Calculated properties

## clean MgO(100), ligand transfer O* + TiF4 → O-TiF3* + F*, which hands F to a top Mg atom (originally bonded to 5 O), 1.41 nm² slab cell
r2SCAN+rVV10 results
remark: the saddle may be that of another motion
r(F-Mg) at the TS, bond formed: 1.97 Å
r(Ti-O) at the TS, bond formed: 1.75 Å
r(Ti-F) at the TS, bond broken: 3.72 Å
ω_imag at the TS, lower bound on its absolute value: 42 1/cm